Compound  Functional  Remark  E_TS − E_IS, with the adsorbed reactant as initial state [eV]
SiHI2(ads) → SiHI(ads) + I(ads) on Si-terminated PtSi(011) (axes b < a < c)  optB88-vdW//rev-vdW-DF2  the same calculation in rev-vdW-DF2 missed its lab check; the saddle has no imaginary mode on a rigid slab  0.20
the reaction CHCHO* → C2H2* + O* on Mo(321)  rev-vdW-DF2  this method missed its lab check  0.29